DFT results

DD-r2SCANH with spin-orbit coupling gives As2Te2S (space group P21/c) a DD-r²SCANH direct–fundamental gap difference E$_{g}$,dir − E$_{g}$ of 0.07 eV. DD-r2SCANH with spin-orbit coupling gives cesium molybdenum oxide (Cs$_{4}$MoO$_{5}$) (space group I4) a DD-r²SCANH direct–fundamental gap difference E$_{g}$,dir − E$_{g}$ of 0.06 eV. DD-r2SCANH with spin-orbit coupling predicts that Na2PbSnF6 (space group R3) has a DD-r²SCANH direct–fundamental gap difference E$_{g}$,dir − E$_{g}$ of 0.00 eV. DD-r2SCANH with spin-orbit coupling gives sodium thallium aluminum fluoride (NaTl$_{2}$AlF$_{6}$) (space group Fm-3m) a DD-r²SCANH direct–fundamental gap difference E$_{g}$,dir − E$_{g}$ of 0.00 eV. DD-r2SCANH with spin-orbit coupling predicts that calcium tin oxide (Ca$_{3}$SnO) (space group P6$_{3}$/mmc) has a DD-r²SCANH direct–fundamental gap difference E$_{g}$,dir − E$_{g}$ of 0.05 eV. DD-r2SCANH with spin-orbit coupling predicts that La$_{4}$MgO$_{6}$Te (space group P4/mmm) has a DD-r²SCANH direct–fundamental gap difference E$_{g}$,dir − E$_{g}$ of 0.27 eV. DD-r2SCANH with spin-orbit coupling predicts that silver platinum bromide (Ag$_{2}$PtBr$_{6}$) (space group P-31m) has a DD-r²SCANH direct–fundamental gap difference E$_{g}$,dir − E$_{g}$ of 0.31 eV. DD-r2SCANH with spin-orbit coupling gives Rb$_{4}$Sb$_{2}$O$_{5}$ (space group P2$_{1}$/m) a DD-r²SCANH direct–fundamental gap difference E$_{g}$,dir − E$_{g}$ of 0.11 eV. DD-r2SCANH with spin-orbit coupling predicts that Sr5Mg6Hg4P10 (space group C2/m) has a DD-r²SCANH direct–fundamental gap difference E$_{g}$,dir − E$_{g}$ of 0.02 eV. DD-r2SCANH with spin-orbit coupling gives BiTiSbO$_{6}$ (space group P-31c) a DD-r²SCANH direct–fundamental gap difference E$_{g}$,dir − E$_{g}$ of 0.00 eV. DD-r2SCANH with spin-orbit coupling gives barium zinc tungstate (Ba$_{2}$ZnWO$_{6}$) (space group Fm-3m) a DD-r²SCANH direct–fundamental gap difference E$_{g}$,dir − E$_{g}$ of 0.09 eV. DD-r2SCANH with spin-orbit coupling gives CsLiMoO4 (space group Cm) a DD-r²SCANH direct–fundamental gap difference E$_{g}$,dir − E$_{g}$ of 0.00 eV. DD-r2SCANH with spin-orbit coupling predicts that platinum tin selenide (Pt$_{3}$Sn$_{2}$Se$_{6}$) (space group P3m1) has a DD-r²SCANH direct–fundamental gap difference E$_{g}$,dir − E$_{g}$ of 0.00 eV. DD-r2SCANH with spin-orbit coupling gives potassium copper sulfide (KCuS) (space group P6$_{3}$/mmc) a DD-r²SCANH direct–fundamental gap difference E$_{g}$,dir − E$_{g}$ of 0.00 eV. DD-r2SCANH with spin-orbit coupling gives Pb$_{2}$MgTeO$_{6}$ (space group R3) a DD-r²SCANH direct–fundamental gap difference E$_{g}$,dir − E$_{g}$ of 0.00 eV. DD-r2SCANH with spin-orbit coupling predicts that rubidium lithium telluride (RbLiTe) (space group P4/nmm) has a DD-r²SCANH direct–fundamental gap difference E$_{g}$,dir − E$_{g}$ of 0.04 eV. DD-r2SCANH with spin-orbit coupling predicts that LaTiNbO6 (space group Pna21) has a DD-r²SCANH direct–fundamental gap difference E$_{g}$,dir − E$_{g}$ of 0.00 eV. DD-r2SCANH with spin-orbit coupling gives Cs2O2 (space group Immm) a DD-r²SCANH direct–fundamental gap difference E$_{g}$,dir − E$_{g}$ of 0.06 eV. DD-r2SCANH with spin-orbit coupling gives lithium copper gallium telluride (LiCuGa$_{2}$Te$_{4}$) (space group I-4) a DD-r²SCANH direct–fundamental gap difference E$_{g}$,dir − E$_{g}$ of 0.00 eV. DD-r2SCANH with spin-orbit coupling gives Rb$_{2}$(NO$_{2}$)Cl (space group Amm2) a DD-r²SCANH direct–fundamental gap difference E$_{g}$,dir − E$_{g}$ of 0.09 eV. DD-r2SCANH with spin-orbit coupling gives KRhO2 (space group R-3m) a DD-r²SCANH direct–fundamental gap difference E$_{g}$,dir − E$_{g}$ of 0.29 eV. DD-r2SCANH with spin-orbit coupling predicts that (H$_{3}$O)ReO$_{4}$ (space group P4$_{1}$) has a DD-r²SCANH direct–fundamental gap difference E$_{g}$,dir − E$_{g}$ of 0.00 eV. DD-r2SCANH with spin-orbit coupling predicts that O3-NaRhO2 (space group R-3m) has a DD-r²SCANH direct–fundamental gap difference E$_{g}$,dir − E$_{g}$ of 0.13 eV. DD-r2SCANH with spin-orbit coupling gives Tl$_{3}$OCl (space group P6$_{3}$/mmc) a DD-r²SCANH direct–fundamental gap difference E$_{g}$,dir − E$_{g}$ of 0.00 eV.